When orthorhombic CaSc2O4 (calcium scandate) (No. 62) is calculated with r²SCAN, the max. phonon frequency is 716 cm^-1, the frequency of the highest longitudinal optical (LO) mode at the Γ point is 716 cm^-1, the mean phonon frequency is 349 cm^-1, the Debye temperature θ_D from the average phonon frequency is 669 K, the maximum phonon gap width Δω_max is 0 cm^-1 and the zero-point energy (ZPE) is 64.9 meV per atom.